DFT results

When O-site vacancy in an amorphous InGaZnO₄ model cooled at 270 K/ps (168-atom sample no. 7, Fermi level at the conduction band minimum, against ½O2) is calculated with DFT (r2SCAN) (remark: a learned potential made the glass; not checked against measurements; corrected for the glass's own relaxation), the minimum formation energy among the sites for charge +2 is 1.82 eV.